DFT results

r²SCANh predicts that Sc2AlIn3N6 (space group P31m) (remark: doubtful: it includes the strain energy of another functional's geometry) has an enthalpy of mixing ΔH_mix from the P3m1 end members AlInN2 and ScInN2 of -8.750 meV per atom.
PBEsol predicts that MgCd3HgTe5 (space group Cm) has a harmonic mean of the directional hole effective masses of 0.152 mₑ, a G_VRH of 13.49 GPa, an isotropic Young's modulus in the Voigt–Reuss–Hill (VRH) scheme of 36.42 GPa, a Hill-averaged Poisson ratio of 0.350 and a polycrystalline longitudinal sound velocity of 3.163 km/s.
r2SCAN gives the point defect Te_{P} in CuPS (space group Pnma) (1 in 8) a density of electronic states g(E) within roughly 0.4 eV on either side of the Fermi level of 0.145 states/eV per atom.
HSE06 predicts that a (100)-oriented slab of SrMgAg (about 8 Å thick (on the ordered crystal's own axes), with Cu for the outermost Ag) has an electron work function of 3.2 eV.
PBEsol predicts that neutral vanadium on the Fe site in VCrFeSi (space group F-43m) (32-atom cell) has a mean radial displacement of the defect's first coordination shell (positive outward) of 0.036 Å and a largest displacement of a host atom of 0.039 Å.
SevenNet-l3i5 (machine-learned potential) gives Na3HCl2 (space group P-3m1) an average volume per atom of 21 A^3/atom.
r²SCAN+SOC gives MgRuGa (space group Amm2) (remark: doubtful: it includes the strain energy of another functional's geometry) a formation energy per atom of -0.3 eV atom⁻¹.
r2SCAN predicts that a neutral Si vacancy (site 1 of 3) in La2Pd3AlSi4 (space group P-4m2) (40-atom cell) has a mean radial displacement of the defect's first coordination shell (positive outward) of -0.011 Å and a largest displacement of a host atom of 0.057 Å.